DFT results

When Os substituting for Zr in monoclinic zirconium(IV) oxide (charge -3, spin 1/2, about C1 symmetry, nucleus: Zr with 7 O at 2.06 to 2.22 Å, 3.55 Å from the atom with the most spin) is calculated with DD-PBE0 on HSE06 geometries (remark: hardly checked against measurements for such a metal; this charge is never the stable one; the isotropic part lacks core polarization), the ⁹¹Zr dipolar hyperfine term T (A∥ = a<sub>iso</sub> + 2T) is -0.86 MHz.